Fe2CoPt3NiRh [Pmm2, #25], (1+1) SL; rSCAN; computed E_g: 0.0 eV